{"compound": "chalcopyrite CuGaTe2", "space_group": "I-42d", "system": "neutral Ga interstitial, 32-atom cell, from the pure elements", "method": "PET-MAD-S 1.6+D3(BJ) (machine-learned potential)", "E_form [eV]": 1.47}
{"compound": "PtGeS2Se", "space_group": "C2/m", "system": "neutral sulfur-site vacancy (V_S) (2-fold site), 30-atom cell, from the pure elements", "method": "r2SCAN+rVV10", "E_form [eV]": 2.29}